DFT results

According to rMGGAC, LaCdAsO [P4/nmm, No. 129] has a hole effective mass (harmonic mean over directions) of 0.420 m0.
At the SOGGA level, SrHfP2O8 [C2/m, No. 12] (remark: doubtful) shows a hole effective mass (harmonic mean over directions) of 4.737 m0.
According to r²SCAN, Ba3STe2 [P-3m1, No. 164] has a hole effective mass (harmonic mean over directions) of 0.510 m0, a modulus of rigidity (Hill average) of 19.87 GPa, a polycrystalline Young's modulus (Hill) of 50.01 GPa, an elastic constant C11 of 58.72 GPa and an elastic constant C12 of 19.64 GPa.
According to r2SCAN+D3(BJ), N4IBr3Cl4 [P-1, No. 2] (remark: doubtful) has a hole effective mass (harmonic mean over directions) of 1.672 m0.
At the GGA-PBEsol level, SrCaO4 [C2, No. 5] shows a hole effective mass (harmonic mean over directions) of 1.495 m0, a modulus of rigidity (Hill average) of 39.67 GPa, a polycrystalline Young's modulus (Hill) of 103.2 GPa, a VRH Poisson's ratio of 0.301 and a longitudinal wave velocity of the polycrystalline aggregate of 5.974 km s⁻¹.
At the r²SCAN level, YAuTe2 [R-3m, No. 166] shows a hole effective mass (harmonic mean over directions) of 0.326 m0.
At the SOGGA11 level, Sr6STeSe4 [C2/m] shows a hole effective mass (harmonic mean over directions) of 0.452 m0.
According to r²SCAN, NaAgCdSiO4 [I-4] has a hole effective mass (harmonic mean over directions) of 3.211 m0.
According to r²SCAN, RbHBrI [Pm, No. 6] (remark: doubtful) has a hole effective mass (harmonic mean over directions) of 0.890 m0.
At the r²SCAN level, AlNbO4 [F-43m, No. 216] (remark: doubtful) shows a hole effective mass (harmonic mean over directions) of 2.325 m0.
At the GGA-PBEsol level, CsScO2 [P6_3/mmc, No. 194] shows a hole effective mass (harmonic mean over directions) of 0.996 m0, a modulus of rigidity (Hill average) of 54.19 GPa, a polycrystalline Young's modulus (Hill) of 138.3 GPa, an elastic constant C11 of 221.5 GPa and an elastic constant C12 of 70.34 GPa.
At the HLE16 level, Bi4Se3O4 [Amm2, No. 38] (remark: doubtful) shows a hole effective mass (harmonic mean over directions) of 0.585 m0.
At the r2SCAN+D3(BJ) level, LiC2N3 [Cmcm, No. 63] (remark: doubtful) shows a hole effective mass (harmonic mean over directions) of 2.479 m0.
According to r2SCAN+rVV10, Pb2TeCl2 [R-3m, No. 166] has a hole effective mass (harmonic mean over directions) of 0.988 m0.
According to SCAN+rVV10, Al2STeSe [Cc, No. 9] (remark: doubtful) has a hole effective mass (harmonic mean over directions) of 1.396 m0.
According to GGA-PBEsol, AlY2LuO6 [P3m1, No. 156] has a hole effective mass (harmonic mean over directions) of 0.921 m0.
At the r²SCAN level, KRbRuS2Cl4 [I-4m2, No. 119] (remark: doubtful) shows a hole effective mass (harmonic mean over directions) of 1.106 m0.
According to r²SCAN, Ba3MgO4 [Cmmm, No. 65] (remark: doubtful) has a hole effective mass (harmonic mean over directions) of 0.857 m0.
At the r²SCAN level, ZnCd4S3Te2 [P1, No. 1] shows a hole effective mass (harmonic mean over directions) of 0.321 m0, a Γ-point frequency of the computational cell's topmost phonon branch of 283.8 1/cm and a Zn5S3Te2–Cd5S3Te2 mixing energy (C2 endmembers as reference) of 4.155 meV atom⁻¹.
At the r²SCAN level, Ca2LaTaO6 [R-3] shows a hole effective mass (harmonic mean over directions) of 2.871 m0.
At the r²SCAN level, Na2CuAsS4 [I-42m, No. 121] shows a hole effective mass (harmonic mean over directions) of 2.190 m0.
According to HLE17, Al2B6N5P3 [P3m1, No. 156] has a hole effective mass (harmonic mean over directions) of 0.418 m0.
According to GGA-PBEsol, BaSr3AsSbBr2 [Pm, No. 6] (remark: doubtful) has a hole effective mass (harmonic mean over directions) of 0.511 m0.
At the r²SCAN level, Cd2VO4 [C2/m] (remark: doubtful) shows a hole effective mass (harmonic mean over directions) of 2.325 m0.